Simulation summary

Calculations on BiF6OTa in Aem2 with r2SCANh yield a calculated least direct gap of 4.96 eV, a calculated band gap with spin-orbit coupling of 4.45 eV, a density of 6.19 g/cm³ and an energy above competing phases of 67 meV/atom.

Calculations on AlO4V in Cmm2 with r²SCAN yield a shear modulus of 116 GPa and a Young's modulus of 293 GPa.

Calculations on GeNiO6Y2 in P2_1/c (temperature: 300) with r2SCAN+U yield a share of the heat-carrying phonons' scattering that is by four-phonon collisions at 300 K by the Boltzmann equation in r2SCAN+U of 4.5 % and a free path beyond which half of the heat is carried at 300 K by the Boltzmann equation in r2SCAN+U of 47.2 nm.

Calculations on LiO6SbW in R3 with r²SCAN yield a largest coupling of a longitudinal thickness vibration of 2.0 %, a largest longitudinal piezoelectric strain coefficient of 4.4 pC/N, a largest longitudinal piezoelectric stress coefficient of 1.11 C/m², a largest transverse coefficient e31,f of a clamped film of 1.32 C/m², a largest longitudinal piezoelectric voltage coefficient of 18.7 mV m/N and a largest harvesting figure e31,f²/ε of 7.7 GPa.

With r²SCAN, we obtain for BaCdPbP2 in R-3m a shear modulus of 26 GPa and a Young's modulus of 64 GPa.

Calculations on Mo4N3H in P63/mmc with GGA-PBEsol yield a shear modulus of 204 GPa and a Young's modulus of 512 GPa.

With r²SCAN, we obtain for BiBr3 in R-3c a net magnetic moment of 0.0 μB per atom.

Calculations on O3Pb2Tl2 in P2_1/c (temperature: 300) with Boltzmann equation in PET-MAD, on a structure that the potential relaxed and DFT didn't yield a mean lattice thermal conductivity at 300 K by the Boltzmann equation in a learned potential of 0.68 W/(m K), a lattice thermal conductivity in its best direction at 300 K by the Boltzmann equation in a learned potential of 0.84 W/(m K), a lattice thermal conductivity in its worst direction at 300 K by the Boltzmann equation in a learned potential of 0.51 W/(m K), a ratio of the best direction's lattice thermal conductivity to the worst's at 300 K by the Boltzmann equation in a learned potential of 1.65, a mean lattice thermal conductivity with one isotope of each element at 300 K by the Boltzmann equation in a learned potential of 0.68 W/(m K) and a mean width of the phonons, as a share of their frequency, at 300 K by the Boltzmann equation in a learned potential of 6.05 %.

Calculations on Bi2Pb3Pd in P4/mmm with optB86b-vdW yield a volume of 28 Å³ per atom.

Calculations on MgCu2Ga in P63/mmc with r²SCAN yield a density of 6.26 g/cm³, an energy above competing phases of 29 meV/atom, a cohesive energy of 3.27 eV/atom and a states at Fermi level of 0.24 per eV per atom.

Calculations on CrMn2O6 in P4_2/mnm with r2SCAN+U yield a bulk modulus of 252 GPa.

Calculations on Ir3O20Sn7 in Cmmm with r²SCAN yield a largest atomic moment of 0.48 μB, a magnetisation of 0.00 T and a lead of parallel spins over the best other order of -1 meV per magnetic atom.

With r²SCAN, we obtain for C4Hf8N3 in C2/m a volume of 13 Å³ per atom.

With r2SCAN+rVV10, we obtain for CsTlCdTe2Se in Cc a density of 5.68 g/cm³, an energy above competing phases of 54 meV/atom and a cohesive energy of 2.70 eV/atom.

Calculations on AlGe4Mo3Si in C2 with r²SCAN yield a volume of 15 Å³ per atom.

Calculations on BeO8SiTa2 in I-4m2 (temperature: 300) with r²SCAN yield a lattice thermal conductivity in its best direction at 300 K by the Boltzmann equation in r2SCAN of 14.43 W/(m K), a mean lattice thermal conductivity with one isotope of each element at 300 K by the Boltzmann equation in r2SCAN of 13.90 W/(m K), a share of the heat-carrying phonons' scattering that is by four-phonon collisions at 300 K by the Boltzmann equation in r2SCAN of 3.8 %, a free path beyond which half of the heat is carried at 300 K by the Boltzmann equation in r2SCAN of 57.8 nm, a lattice thermal conductivity along a at 300 K by the Boltzmann equation in r2SCAN of 14.43 W/(m K) and a lattice thermal conductivity along b at 300 K by the Boltzmann equation in r2SCAN of 14.43 W/(m K).

Calculations on F17K3Pb5Th in Pm (element: F) with PET-MAD, harmonic, on a structure that the potential relaxed and DFT didn't yield a lowest optical phonon at Γ (negative if imaginary) by a learned potential of -31 cm⁻¹, a highest phonon at Γ without the LO shift by a learned potential of 460 cm⁻¹, a lowest phonon among the waves that double the cell (negative if imaginary) by a learned potential of -35 cm⁻¹, a most imaginary phonon (negative, or 0 if there is none) by a learned potential of -35 cm⁻¹ and a top of the phonon spectrum by a learned potential of 463 cm⁻¹.

With HSE, we obtain for Sr4PtAs2 in I-42d a calculated least direct gap of 1.57 eV.

With r²SCAN, we obtain for the (001) surface of Ca16N32Sn9TiZr6 in C2/m a surface energy of 0.9 J/m².

Calculations on the (10-11) surface of ordered BaSn1.5Ge1.5 in P-6m2 with r²SCAN yield a surface energy of 0.4 J/m².

Calculations on Ag2AlBe6GaO10 in P-3m1 with r²SCAN yield a bulk modulus of 199 GPa.

Calculations on AlAs2GaGeSi in P3m1 with r²SCAN yield a lattice thermal conductivity along a at 300 K by the Boltzmann equation in r2SCAN of 52.88 W/(m K), a lattice thermal conductivity along b at 300 K by the Boltzmann equation in r2SCAN of 52.88 W/(m K), a lattice thermal conductivity along c at 300 K by the Boltzmann equation in r2SCAN of 37.97 W/(m K), a free path beyond which half of the heat is carried at 300 K by the Boltzmann equation in r2SCAN of 258.6 nm, a mean lattice thermal conductivity with one isotope of each element at 300 K by the Boltzmann equation in r2SCAN of 51.70 W/(m K) and a share of the heat-carrying phonons' scattering that is by four-phonon collisions at 300 K by the Boltzmann equation in r2SCAN of 9.8 %.

Calculations on CdCu2O4Pt in C2/m with HSE yield a calculated least direct gap of 2.27 eV.

With r²SCAN, we obtain for NbO5V in Cm an electronic permittivity by r2SCAN of 5.14.